Calculated properties

crystal & method & remark & adsorption energy relative to the free atom (negative = bound) [eV] \\
\hline
Rh/Rh(100), single adatom & PBEsol & the same calculation in r2SCAN+rVV10 missed its lab check on metal adatoms & -5.741 \\
single tungsten adatom on Cu(100) whose surface layer is a quarter Si & r²SCAN+rVV10 & this method missed its lab check on metal adatoms; the adatom is metastable, as it's lower once it enters or rearranges the surface; functionals disagree on its spin; the added element's arrangement is assumed & -3.704 \\